Within PBE+D3(BJ), a nanosheet of PtSe2 (two layers, parallel, Se over Se) is found to have a binding energy per unit area between the two layers of 0.291 J/m².

Within DFT (PBEsol), Ag3Au3InSn (P-6m2) (3 + 3 superlattice) is found to have an E_f of -0.1 eV per atom.

Within HSE06@PBE, a sheet of InGaSeTe is found to have a calculated band gap Eg of 2.4 eV.

TiNbRu4Al2 (P4/mmm, tetragonal) (1 + 1 superlattice) was studied in DFT (PBE), where its atomic volume equals 14 A^3/atom.

LiCuClBr (Pm, monoclinic) (2 + 2 superlattice) was studied in DFT-LDA, where its calculated band gap Eg equals 1.7 eV.

Within PBE+D3(BJ), a nanosheet of InSe (two layers, turned 180°, Se over In) is found to have an IP of 5.7 eV.

2H-CuGaO2 (P63/mmc, hexagonal) was studied in r2SCAN meta-GGA, where its effective mass of electrons equals 0.48 m₀.

ordered Hf0.5Zr0.5H2 (R-3m, rhombohedral) was studied in r2SCAN meta-GGA, where its E_f equals -0.6 eV per atom.

Re3Ir (I4/mmm, tetragonal) was studied in PET-OMat-S (machine-learned potential), where its E_f equals -0.1 eV per atom.

Within DFT (PBEsol), WZ GaAs is found to have an effective mass of electrons of 0.03 m₀. As measured, GaAs (phase not stated) has an electron mass of 0.067 m_e (Γ minimum).

TaNbCS (Imm2) was studied in PET-OMAD-S (machine-learned potential), where its E_f equals -0.8 eV per atom.

Within vdW-DF-cx, a nanosheet of WSSe (remark: doubtful) is found to have an IP of 5.2 eV.

zinc-blende AlAs (F-43m) was studied in PET-MAD-S 1.6 (machine-learned potential), where its Hill shear modulus equals 40.01 GPa, its aggregate Young's modulus Y (VRH) equals 100.4 GPa, its elastic stiffness c11 equals 103.9 GPa, its elastic stiffness c12 equals 50.27 GPa, its elastic stiffness c44 equals 52.32 GPa and its ν (Hill average) equals 0.255. Experiment gives AlAs (F-43m) a shear modulus of 42.4 GPa, a Young's modulus of 116 GPa, a C11 of 119.3 GPa (zinc blende, 300 K), a C12 of 57.5 GPa (zincblende), a C44 of 59.9 GPa (zinc blende, 77 K) and a Poisson's ratio of 0.27.

Within DFT (PBEsol), C15 CaAl2 is found to have an E_f of -0.3 eV per atom. In the lab, it shows a formation enthalpy of -100 kJ/mol.

Pd2PbGe (Pmn21) was studied in PET-OMat-S (machine-learned potential), where its bulk modulus B0 equals 93 GPa.

Within r2SCAN meta-GGA, LiLaCdSb2 (Pmmm) is found to have an atomic volume of 26 A^3/atom.